At the r²SCAN+rVV10 level, SrCa2LaTe4 (P2/m) shows a resistivity times mean free path along worst axis of 41.3 ×10⁻¹⁶ Ω m².
At the r²SCAN+rVV10 level, B1 CdTe shows a states at the Fermi level per eV per atom of its element (Cd 4d) of 0.026, a states at the Fermi level per eV per atom of its element (Te 5s) of 0.004 and a states at the Fermi level per eV per atom of its element (Te 5p) of 0.73.
At the r²SCAN level, tetragonal Sr2ZnSbO6 (I4/m, no. 87) shows a volume of 12.7 Å³ per atom.
According to r²SCAN, 99Ru Mössbauer spectroscopy of tetragonal NbRu3 (I4/mmm, no. 139) has a mean isomer shift against Ru metal of 0.03 mm/s.